formula; case; theory; remark; result
Ga dangling bond (backed by three N) with added H near the interface of SiO2 on the polar faces of GaN; depth 0.7 Å in the GaN, Ga-polar (0001) face against SiO2, interface 1; HSE06 hybrid DFT; "one site in one model; a lower structure may be missing; the passivant doesn't stay bonded at the defect; the defect moves or rebonds away from this site; its depth differs with its charge; not checked against measurements"; "binding energy with respect to free atomic hydrogen (positive if favorable) for a Fermi level at the GaN valence band edge 3.55 eV; binding energy with respect to free atomic hydrogen for a mid-gap Fermi level in GaN (positive means favourable) 1.94 eV"
an O vacancy with added H near the interface of amorphous Al2O3 on amorphous InGaZnO4; 2.0 Å into the amorphous Al2O3 from interface 2; r2SCAN meta-GGA; "one site in one model; a lower structure may be missing; the passivant doesn't stay bonded at the defect; includes a wider rearrangement of the stack; not checked against measurements"; energy released on binding a free H atom, with the defect in charge state +2 both before and after 1.22 eV
N on Si's site with added H near the interface of Al2O3 on Si(001); 3.5 Å into the Si from interface 1, the upper (001) face of Si against Al2O3; r2SCAN meta-GGA; "one site in one model; includes a wider rearrangement of the stack; not checked against measurements"; energy released on binding a free H atom, with the defect in charge state +1 both before and after 2.17 eV
substitutional Al on an In site with added H near the amorphous HfO2/amorphous In3GaZn2O8 interface; 1.5 Å into the a-In3GaZn2O8 from interface 1; HSE06 hybrid DFT; "one site in one model; includes a wider rearrangement of the stack; the passivant doesn't stay bonded at the defect; not checked against measurements"; binding energy E_b referenced to an isolated H atom, positive for a bound state, for the Fermi level at the valence band maximum of amorphous In3GaZn2O8 4.24 eV
Si dangling bond (backed by two O and one Ge) with added H near the interface of SiO2 on Ge(001); 1.1 Å into the a-SiO2 from interface 2; HSE06 hybrid DFT; "one site in one model; a lower structure may be missing; this method missed its lab check"; "E_b vs. free H atom (E_F = E_V of Ge, positive if bound) 2.55 eV; binding energy E_b with respect to a free H atom (E_F at Ge mid-gap, E_b > 0 if bound) 2.88 eV; E_bind (isolated H atom reference, E_F = E_CBM(Ge), > 0 if bound) 3.21 eV"
substitutional Al on an In site with added H near the amorphous HfO2/amorphous In2O3 interface; 3.0 Å into the a-In2O3 from interface 1; HSE06 hybrid DFT; "one site in one model; not checked against measurements"; "energy released on binding a free H atom, with the defect in charge state +2 both before and after 3.54 eV; energy released on binding a free H atom, with the defect in charge state +1 both before and after 4.93 eV; binding energy E_b referenced to an isolated H atom, positive for a bound state, for the Fermi level at the valence band maximum of amorphous In2O3 5.66 eV; detachment energy of hydrogen as a free atom when the Fermi level lies at midgap of amorphous In2O3 4.64 eV; detachment energy of hydrogen as a free atom when the Fermi level lies at the conduction band edge of amorphous In2O3 3.85 eV"
Si4O5N2 on (001)-oriented Si; Si dangling bond (backed by three Si, a model of the Pb1 centre) with added H near the interface, Si side of interface 2, d = 1.1 Å; HISS; "one site in one model; a lower structure may be missing; the same calculation in HSE06 missed its lab check"; "energy released on binding a free H atom, with the defect in charge state 0 both before and after 3.40 eV; E_b vs. free H atom (E_F = E_V of Si, positive if bound) 3.18 eV; binding energy E_b with respect to a free H atom (E_F at Si mid-gap, E_b > 0 if bound) 3.40 eV; E_bind (isolated H atom reference, E_F = E_CBM(Si), > 0 if bound) 3.40 eV"
H-decorated O vacancy near the interface of amorphous HfO2 on amorphous SiO2; 1.2 Å into the a-HfO2 from interface 1; r2SCAN meta-GGA; "one site in one model; a nearby site is lower; a lower state of another sort isn't counted; a lower structure may be missing; the passivant doesn't stay bonded at the defect; not checked against measurements"; energy released on binding a free H atom, with the defect in charge state +2 both before and after 1.34 eV
H-terminated Si dangling bond (Si2O≡Si-H) near the SiO2/Si(001) interface; Si side of interface 1, d = 1.3 Å; r2SCAN meta-GGA; "one site in one model; a lower structure may be missing; the same calculation in HSE06 missed its lab check"; "energy released on binding a free H atom, with the defect in charge state 0 both before and after 3.65 eV; E_b vs. free H atom (E_F = E_V of Si, positive if bound) 3.65 eV; binding energy E_b with respect to a free H atom (E_F at Si mid-gap, E_b > 0 if bound) 3.65 eV; E_bind (isolated H atom reference, E_F = E_CBM(Si), > 0 if bound) 3.65 eV"
O vacancy with added H near the interface of orthorhombic Hf0.5Zr0.5O2(100) on amorphous SiO2; 0.3 Å from interface 1, on the orthorhombic Hf0.5Zr0.5O2 side; HSE06 hybrid DFT; "one site in one model; the passivant doesn't stay bonded at the defect; includes a wider rearrangement of the stack; its depth differs with its charge; not checked against measurements"; "binding energy (positive if bound) relative to a free H atom (Fermi level at the VBM of orthorhombic Hf0.5Zr0.5O2) 6.01 eV; binding energy (positive if bound) relative to a free H atom (Fermi level at mid-gap of orthorhombic Hf0.5Zr0.5O2) 3.23 eV"
H-decorated O vacancy near the interface of amorphous HfO2 on amorphous InGa3Zn2O8; 1.4 Å into the a-InGa3Zn2O8 from interface 1; HSE06 hybrid DFT; "one site in one model; includes a wider rearrangement of the stack; a lower structure may be missing; the passivant doesn't stay bonded at the defect; its depth differs with its charge; not checked against measurements"; "binding energy E_b referenced to an isolated H atom, positive for a bound state, for the Fermi level at the valence band maximum of amorphous InGa3Zn2O8 5.45 eV; detachment energy of hydrogen as a free atom when the Fermi level lies at midgap of amorphous InGa3Zn2O8 4.02 eV; detachment energy of hydrogen as a free atom when the Fermi level lies at the conduction band edge of amorphous InGa3Zn2O8 2.59 eV"
W on In's site with added H near the interface of amorphous Al2O3 on bixbyite In2O3(001); 3.7 Å into the bixbyite In2O3 from interface 1; r2SCAN meta-GGA; "one site in one model; the passivant doesn't stay bonded at the defect; not checked against measurements"; "energy released on binding a free H atom, with the defect in charge state +3 both before and after 2.04 eV; energy released on binding a free H atom, with the defect in charge state +2 both before and after 1.67 eV; H binding energy (relative to the isolated atom, positive means bound) with the electron chemical potential at the VBM of In2O3 (bixbyite) 3.52 eV; H binding energy E_b (free-atom reference, positive if bound, E_F at bixbyite In2O3 midgap) 2.69 eV; hydrogen binding energy referenced to the isolated atom in the n-type limit (Fermi energy at the CBM of bixbyite In2O3, positive if favorable) 2.04 eV"
H-decorated O vacancy near the interface of amorphous SiO2 on amorphous InGaZnO4; 5.6 Å into the a-SiO2 from interface 1; HISS; "one site in one model; the passivant doesn't stay bonded at the defect; its depth differs with its charge; not checked against measurements"; energy released on binding a free H atom, with the defect in charge state +2 both before and after 1.90 eV
substitutional N on an O site with added H near the amorphous HfO2/amorphous InGaZn4O7 interface; 0.5 Å into the a-InGaZn4O7 from interface 1; r2SCAN meta-GGA; "one site in one model; not checked against measurements"; "energy released on binding a free H atom, with the defect in charge state 0 both before and after 4.21 eV; detachment energy of hydrogen as a free atom when the Fermi level lies at the conduction band edge of amorphous InGaZn4O7 3.79 eV"
a Si dangling bond (backed by one Ge, one O and one Si) with added H near the interface of HfO2/SiO2 on Si0.75Ge0.25(001) strained to Si; 0.6 Å into the Si0.75Ge0.25 from interface 1, the upper (001) face of Si0.75Ge0.25 against SiO2; HSE06 hybrid DFT; "one site in one model; a lower structure may be missing; this method missed its lab check"; "energy released on binding a free H atom, with the defect in charge state 0 both before and after 3.51 eV; binding energy with respect to free atomic hydrogen (positive if favorable) for a Fermi level at the Si0.75Ge0.25 valence band edge 3.24 eV; binding energy with respect to free atomic hydrogen for a mid-gap Fermi level in Si0.75Ge0.25 (positive means favourable) 3.51 eV; H removal energy referenced to the free atom at E_F = E_v + E_g of Si0.75Ge0.25 (positive if bound) 3.51 eV"
substitutional Si on an Ga site with added H near the amorphous Al2O3/amorphous InGa3Zn2O8 interface; 2.0 Å into the a-InGa3Zn2O8 from interface 1; HSE06 hybrid DFT; "one site in one model; the passivant doesn't stay bonded at the defect; its depth differs with its charge; not checked against measurements"; "binding energy E_b referenced to an isolated H atom, positive for a bound state, for the Fermi level at the valence band maximum of amorphous InGa3Zn2O8 5.39 eV; detachment energy of hydrogen as a free atom when the Fermi level lies at midgap of amorphous InGa3Zn2O8 3.96 eV; detachment energy of hydrogen as a free atom when the Fermi level lies at the conduction band edge of amorphous InGa3Zn2O8 2.53 eV"